DFT results

Crystal; Case; Functional; Remark; On-site force constant of Cd (softest direction) [eV/Å²]; On-site force constant of Cd (intermediate direction) [eV/Å²]; On-site force constant of Cd (stiffest direction) [eV/Å²]
diamond (carbon); Cd_C defect, q = +1, spin state 2S = 3; PBEsol; "its small supercell probably lowers the symmetry; from a small supercell, whose images affect the defect strongly"; 35.9; 36.4; 36.4